compound; theory; Mo-H distance in the transition state (breaking bond) [Å]; magnitude of the transition state's imaginary frequency (rigid slab) [cm-1]; net Bader charge on the adsorbate in the transition state [e]; zero-point correction to the forward barrier [eV]
reaction MoH2(Cp)* → MoH(Cp)* + H* on Mo/Si-terminated tetragonal MoSi2(110); rev-vdW-DF2; 2.97; 394; -0.59; -0.04